formula, symmetry, case, theory, remark, energy of cleavage [J/m²]
CuSnO2, P4mm, "sheet, 3 layers", PBE+D3(BJ), doubtful, 0.44